compound, case, theory, remark, result
"initially bare β-Si3N4(10-10), after adsorbing 0.8 HCl per nm²", 1.32 nm² cell, r2SCAN+rVV10, "a rebuilt layer, which a real surface needn't reach", "mean QTAIM (Bader) atomic charge in the starting surface, surface N subsequently bonded to 1 added H -2.28 e; post-modification mean Bader charge of surface N bound to 1 added H -2.03 e; mean N–Si back-bond length before modification, for back bonds that stay intact, surface N bonded to 1 of the added H 1.614 Å; mean d(N–Si) of intact back bonds, post-modification, surface N with 1 added H 1.695 Å"
"4H-SiC(0001), with one H on each top Si atom, after adsorbing 12.2 H per nm²", 0.98 nm² cell, r2SCAN+rVV10, "a rebuilt layer, which a real surface needn't reach; on the hexagonally stacked one of this polytype's two terraces", "mean QTAIM (Bader) atomic charge in the starting surface, surface Si subsequently bonded to 1 added H 2.89 e; post-modification mean Bader charge of surface Si bound to 1 added H 2.88 e; mean Si–C back-bond length before modification, for back bonds that stay intact, surface Si bonded to 1 of the added H 1.885 Å; mean d(Si–C) of intact back bonds, post-modification, surface Si with 1 added H 1.868 Å"
"AlN(10-10), with one F on each top Al and one H on each top N, after adsorbing 2.2 HF per nm²", cell area 0.93 nm², r2SCAN+rVV10, "a rebuilt layer, which a real surface needn't reach", "mean Bader charge before the modification, lifted surface N bonded to 1 H of the added atoms -2.09 e; post-modification mean Bader charge, lifted surface N bonded to 1 added H -1.24 e"
"initially clean, siloxane-terminated α-quartz SiO2(0001) with 7.0 O/nm² replaced by F (2 F per O)", cell area 1.44 nm², r2SCAN+rVV10, "a rebuilt layer, which a real surface needn't reach", "mean Bader charge before the modification, lifted surface Si bonded to 3 F of the added atoms 3.35 e; post-modification mean Bader charge, lifted surface Si bonded to 3 added F 3.39 e; average length on the unmodified surface of the back bonds to O that stay intact, for surface Si later lifted and bonded to 3 added F 1.600 Å; average length of the intact Si–O back bonds after surface modification (lifted surface Si bonded to 3 added F) 1.594 Å"
"Al(111) surface carrying 3.6 adsorbed sulfur atoms per nm², with no termination before adsorption", cell area 0.83 nm², r2SCAN+rVV10, -, "mean QTAIM (Bader) atomic charge in the starting surface, surface Al subsequently bonded to 1 added S 0.01 e; post-modification mean Bader charge of surface Al bound to 1 added S 0.64 e; initial mean bond distance to back-bonded Al neighbours, intact bonds, for surface Al that takes up 1 added S 2.833 Å; mean interatomic distance along intact Al–Al back bonds in the modified surface, for surface Al binding 1 added S 2.842 Å"
pristine a-HfO2 after substitution of S for 5.0 O/nm², cell area 1.20 nm², r2SCAN+rVV10, "a rebuilt layer, which a real surface needn't reach; one patch of a glass that a learned potential made", "mean QTAIM (Bader) atomic charge in the starting surface, surface Hf subsequently bonded to 1 added S 2.67 e; post-modification mean Bader charge of surface Hf bound to 1 added S 2.59 e; mean Hf–O back-bond length before modification, for back bonds that stay intact, surface Hf bonded to 1 of the added S 2.130 Å; mean d(Hf–O) of intact back bonds, post-modification, surface Hf with 1 added S 2.128 Å"
restructured a-InGaZnO4 with OH groups after adsorption of 5.2 HCl molecules per nm², cell area 1.16 nm², r2SCAN+rVV10, "a rebuilt layer, which a real surface needn't reach; one patch of a glass that a learned potential made", "mean Bader charge before the modification, lifted surface O bonded to 1 H of the added atoms -1.24 e; post-modification mean Bader charge, lifted surface O bonded to 1 added H -1.22 e"
"hydroxylated monoclinic ZrO2(-111) with 4.5 μ-OH per nm², after adsorbing 4.5 HCl/nm²", cell area 1.33 nm², r2SCAN+rVV10, "a rebuilt layer, which a real surface needn't reach", "mean QTAIM (Bader) atomic charge in the starting surface, surface Zr subsequently bonded to 1 added Cl 2.69 e; post-modification mean Bader charge of surface Zr bound to 1 added Cl 2.66 e; mean Zr–O back-bond length before modification, for back bonds that stay intact, surface Zr bonded to 1 of the added Cl 2.177 Å; mean d(Zr–O) of intact back bonds, post-modification, surface Zr with 1 added Cl 2.160 Å"
"TiN(111), with a full layer of O in the places of the next N, after adsorbing 19.4 Cl per nm²", cell area 0.93 nm², r2SCAN+rVV10, "a rebuilt layer, which a real surface needn't reach", "mean Bader charge before the modification, lifted surface Ti bonded to 3 Cl of the added atoms 2.09 e; post-modification mean Bader charge, lifted surface Ti bonded to 3 added Cl 2.15 e; average length on the unmodified surface of the back bonds to O that stay intact, for surface Ti later lifted and bonded to 3 added Cl 1.957 Å; average length of the intact Ti–O back bonds after surface modification (lifted surface Ti bonded to 3 added Cl) 1.885 Å"
"OH-covered anatase TiO2(001) with 4.7 nm⁻² on-top OH, after one-for-one F-for-OH exchange of 0.8 OH nm⁻²", cell area 1.28 nm², r2SCAN+rVV10, -, "mean QTAIM (Bader) atomic charge in the starting surface, surface Ti subsequently bonded to 1 added F 2.32 e; post-modification mean Bader charge of surface Ti bound to 1 added F 2.35 e; mean Ti–O back-bond length before modification, for back bonds that stay intact, surface Ti bonded to 1 of the added F 1.918 Å; mean d(Ti–O) of intact back bonds, post-modification, surface Ti with 1 added F 1.912 Å"
"HF-covered GaN(10-10) (2.0 HF/nm², initially bare)", cell area 0.99 nm², r2SCAN+rVV10, -, "mean QTAIM (Bader) atomic charge in the starting surface, surface Ga subsequently bonded to 1 added F 1.55 e; post-modification mean Bader charge of surface Ga bound to 1 added F 1.80 e; mean Ga–N back-bond length before modification, for back bonds that stay intact, surface Ga bonded to 1 of the added F 1.867 Å; mean d(Ga–N) of intact back bonds, post-modification, surface Ga with 1 added F 1.931 Å"
"initially bare diamond(100), with symmetric dimers (2×1), after adsorbing 23.7 O per nm²", 1.01 nm² cell, r2SCAN+rVV10, "a rebuilt layer, which a real surface needn't reach; r2SCAN+rVV10's magnetism here may be an artefact", "mean Bader charge before the modification, lifted surface C bonded to 3 O of the added atoms -0.04 e; post-modification mean Bader charge, lifted surface C bonded to 3 added O 2.29 e"
"hydroxylated α-Al2O3(0001) with 15.3 bridging OH/nm², after adsorption of 0.7 HF/nm²", cell area 1.37 nm², r2SCAN+rVV10, "a rebuilt layer, which a real surface needn't reach", "mean Bader charge before the modification, lifted surface O bonded to 1 H of the added atoms -1.43 e; post-modification mean Bader charge, lifted surface O bonded to 1 added H -1.23 e"
"initially bare RuAl(110), after adsorbing 4.0 O per nm²", 1.00 nm² cell, r2SCAN+rVV10, "r2SCAN+rVV10's magnetism here may be an artefact; this coverage is unstable against its neighbours, or a lower structure was missed", "mean QTAIM (Bader) atomic charge in the starting surface, surface Al subsequently bonded to 1 added O 1.72 e; post-modification mean Bader charge of surface Al bound to 1 added O 2.14 e; mean Al–Ru back-bond length before modification, for back bonds that stay intact, surface Al bonded to 1 of the added O 2.574 Å; mean d(Al–Ru) of intact back bonds, post-modification, surface Al with 1 added O 2.589 Å"
"initially bare InP(110), after adsorbing 16.3 F per nm²", 1.47 nm² cell, r2SCAN+rVV10, "a rebuilt layer, which a real surface needn't reach", "mean QTAIM (Bader) atomic charge in the starting surface, surface In subsequently bonded to 2 added F 0.90 e; post-modification mean Bader charge of surface In bound to 2 added F 1.35 e; mean In–P back-bond length before modification, for back bonds that stay intact, surface In bonded to 2 of the added F 2.540 Å; mean d(In–P) of intact back bonds, post-modification, surface In with 2 added F 2.577 Å"
originally adsorbate-free (111) facet of bixbyite Y2O3 after an uptake of 6.2 HF per nm², cell area 1.94 nm², r2SCAN+rVV10, "a rebuilt layer, which a real surface needn't reach", "mean QTAIM (Bader) atomic charge in the starting surface, surface Y subsequently bonded to 1 added F 2.20 e; post-modification mean Bader charge of surface Y bound to 1 added F 2.25 e; mean Y–O back-bond length before modification, for back bonds that stay intact, surface Y bonded to 1 of the added F 2.280 Å; mean d(Y–O) of intact back bonds, post-modification, surface Y with 1 added F 2.327 Å"